SrPdSb (P63/mmc), Au substituting for Pd, 1 in 12 by PET-MAD-S 1.6 (machine-learned potential) -> substitution energy 0.00 eV
L12 CrPt3 (Pm-3m), Bi substituting for Pt, 1 in 24 by PET-OMat-S (machine-learned potential) -> substitution energy 1.33 eV
Sn₂Ga₃FeSc₃ (P-62m, no. 189) by PET-OMat-S (machine-learned potential) -> volume 19.5 Å³/atom
Ti5Te (Cmmm), (100) surface, 8.1 Å film by DFT-HSE06 -> work function 3.89 eV
MnMoTa₂ (P4/mmm, no. 123), (110)-oriented surface, film 4.4 angstroms in thickness by DFT-r2SCAN -> density of states within about 0.2 eV of the Fermi level 0.887 states/eV per atom, spin polarisation near the Fermi level -41.02 %, largest spin moment on one atom 3.243 μB
Hg3AsPCl2 (P1) by PET-OMat-S (machine-learned potential) (remark: doubtful: it includes the strain energy of another functional's geometry) -> energy of mixing from Hg3As2Cl2 and Hg3P2Cl2 in the P-1 structure 4.287 meV/atom
NiGe4 (P4/nbm), (001) surface, 10.4 Å film by DFT-PBEsol -> surface energy 0.61 J/m2
SnPbK₂As₂ (P3m1, no. 156), (11-20)-oriented surface, film 10.5 angstroms in thickness by HISS+SOC -> calculated band gap 0.93 eV
Co₅V₂Ta (I4/mmm, no. 139), (100)-oriented surface, film 5.4 angstroms in thickness by DFT-r2SCAN (remark: doubtful) -> calculated band gap 0.00 eV
TaHf₃O (R-3m, no. 166) by DFT-PBEsol -> volume 17.0 Å³/atom
PtRhScY (P4mm, no. 99) by optB86b-vdW -> density of states within about 0.4 eV of the Fermi level 0.572 states/eV per atom
Mn₂La₃Sb₃O₁₄ (R-3m, no. 166), Ga_{Mn} (8-fold site), sublattice concentration 1/4 by DFT-PBEsol (remark: doubtful: the moment doesn't fit the electron count, so bands are partly filled on this k-mesh) -> net spin moment of the cell 14.29 μB, largest spin moment on one atom 4.225 μB
SiO₂ (P2₁/c, no. 14), B_{Si} (site 3 of 4), sublattice concentration 1/16 by DFT-HSE06 -> calculated widest gap near the Fermi level 5.623 eV, calculated gap between filled and empty levels 1.772 eV, net spin moment of the cell 1 μB, largest spin moment on one atom 0.375 μB [expt.: undoped SiO2 (phase not stated): band gap 9.0 eV (300 K)]
HfMg₂O₄ (C2/m, no. 12), (100)-oriented surface, film 5.3 angstroms in thickness by DFT (LDA) (remark: doubtful: it includes the strain energy of another functional's geometry) -> surface energy 0.96 J/m2
Al₂La₈Ge (C2/m, no. 12), (010)-oriented surface, film 7.8 angstroms in thickness by DFT-PBEsol -> density of states within about 0.2 eV of the Fermi level 1.292 states/eV per atom
Si₇C (I-42m, no. 121), N_{C}, sublattice concentration 1/8 by DFT-PBEsol -> substitution energy -0.42 eV
Ac₂S₂Te (P-3m1, no. 164), (11-20)-oriented surface, film 4.8 angstroms in thickness by DFT-r2SCAN -> surface energy 0.61 J/m2
Ta2CSeTe (P3m1) by MS-B86bl -> density of states within about 0.2 eV of the Fermi level 0.191 states/eV per atom
Be₂MgSe₃ (Cc, no. 9), S_{Se} (next to 3 Be and 1 Mg), 4.17% S-doped by DFT-HSE06 (remark: doubtful: the cell may not be fully relaxed) -> calculated widest gap near the Fermi level 3.527 eV, calculated gap between filled and empty levels 3.527 eV
BaSi₄O₉ (P-6c2, no. 188) by r²SCAN+rVV10 -> formation energy -3.15 eV/atom
Pd₂Ge (P31m, no. 157), As_{Pd} (11-fold site), sublattice concentration 1/18 by WC (remark: doubtful: it includes the strain energy of another functional's geometry) -> substitution energy 1.52 eV
EuGa2Al2 (I4/mmm), (100) surface, 8.4 Å film by PET-OMat-S (machine-learned potential) -> surface energy 0.82 J/m2
Al₂Au₃Mn (C2/m, no. 12), Mo_{Mn}, sublattice concentration 1/6 by PBEsol+DMFT (remark: not the ground state) -> largest lasting moment of a d shell in the paramagnet 3.723 μB, largest instantaneous moment of a d shell 3.827 μB
Rb₂HOBr (P2₁/m, no. 11), (010)-oriented surface, film 8.8 angstroms in thickness by DFT-HSE06 -> ionization potential 5.80 eV
D0c AlPt₃, W_{Al}, sublattice concentration 1/8 by r²SCAN+SOC -> density of states within about 0.4 eV of the Fermi level 0.465 states/eV per atom
RuTa₃ (Fm-3m, no. 225), (110)-oriented surface, film 6.8 angstroms in thickness by DFT-HSE06 -> work function 4.70 eV
Zr2Pd2AlSb (I-42d), (110) surface, 8.8 Å film by DFT-PBEsol -> surface energy 1.84 J/m2
MnScGe (P4/nmm, no. 129), (001)-oriented surface, film 20.2 angstroms in thickness by DFT (LDA) -> density of states within about 0.2 eV of the Fermi level 0.604 states/eV per atom, spin polarisation near the Fermi level -27.23 %, largest spin moment on one atom 2.398 μB
Pt₂HfSSe₅ (P3m1, no. 156), Te_{Se} (site 5 of 5), sublattice concentration 1/20 by DFT-r2SCAN -> calculated widest gap near the Fermi level 0.265 eV, calculated gap between filled and empty levels 0.265 eV
W4MnCr7Ge2Si2 (Fmm2) by MACE-MPA-0 (machine-learned potential) -> bulk modulus 168 GPa
ScNiAlN (P4/nmm), (100) surface, 9.9 Å film by DFT-r2SCAN -> mean distance to the nearest neighbour 2.066 Å, distance between the film's outermost nuclei 9.006 Å, shortest distance between two atoms 1.861 Å
Mg2C3 (Pnnm), Ni substituting for Mg, 25% Ni by PBEsol+DMFT -> largest lasting moment of a d shell in the paramagnet 0.347 μB, largest instantaneous moment of a d shell 1.052 μB